Simulation summary

According to DFT-r2SCAN, tetragonal CdF2(110) in P42/mnm (10.8 Å film) has a surface formation energy of 0.53 J m-2.
At the PET-OMat-S (machine-learned potential) level, orthorhombic Rb2GeClBr3(100) in Immm (7.8 Å film) shows a surface formation energy of 0.13 J m-2.
At the DFT-HSE06 level, tetragonal VFeGa(110) in I4mm (14.1 Å film) (remark: doubtful: it includes the strain energy of another functional's geometry) shows a surface formation energy of 1.94 J m-2.
According to DFT-HSE06, the (110) surface of Ti4AuIn3 in P4/mmm (8.3 Å film) (remark: doubtful: it includes the strain energy of another functional's geometry) has a surface formation energy of 1.45 J m-2.
According to DFT-r2SCAN, monoclinic ScBi3O6(010) in P21/c (9.2 Å film) has a surface formation energy of 0.53 J m-2.
According to DFT-r2SCAN, the (100) surface of Ba2MgS2I2 in I4/mmm (5.0 Å film) has a surface formation energy of 0.37 J m-2.
At the DFT-r2SCAN level, orthorhombic Hf5Ru6Sn(001) in Immm (13.6 Å film) shows a surface formation energy of 2.76 J m-2.
According to EAM (force field), rhombohedral WPd4(10-11) in R-3m (4.8 Å film) has a surface formation energy of 1.80 J m-2.
According to DFT-HSE06, monoclinic CaLa2Ni4Ga2(010) in C2/m (8.3 Å film) (remark: doubtful: it includes the strain energy of another functional's geometry) has a surface formation energy of 1.22 J m-2.
According to DFT-HSE06, tetragonal LaRhGa3(100) in I4mm (8.6 Å film) (remark: doubtful: it includes the strain energy of another functional's geometry) has a surface formation energy of 1.16 J m-2.
At the DFT (LDA) level, tetragonal KFeAs(100) in P4/nmm (9.6 Å film) (remark: doubtful: it includes the strain energy of another functional's geometry) shows a surface formation energy of 0.76 J m-2.
At the r2SCAN+D3(BJ) level, monoclinic Ag8In2Sn(001) in C2/m (12.7 Å film) shows a surface formation energy of 1.24 J m-2.
According to DFT-HSE06, monoclinic Ag4SbSe4(110) in C2/m (14.7 Å film) (remark: doubtful: it includes the strain energy of another functional's geometry) has a surface formation energy of 0.15 J m-2.
According to DFT-r2SCAN, tetragonal CaRhSb2(101) in P4/nmm (7.9 Å film) has a surface formation energy of 0.56 J m-2.
According to DFT-r2SCAN, tetragonal CaTaNO2(100) in I4/mcm (10.9 Å film) has a surface formation energy of 1.29 J m-2.
According to PET-MAD-S 1.6 (machine-learned potential), cubic RuH(110) in Fm-3m (9.8 Å film) has a surface formation energy of 2.65 J m-2.